DFT results

Crystal	Symmetry	Functional	Result
CoNi4Zn4Ge2	Immm	DFT (LDA)	magnetic moment per atom 0.00 Bohr magnetons per atom
Ca2WTeO8	I-4	DFT (r2SCAN)	B0 86 GPa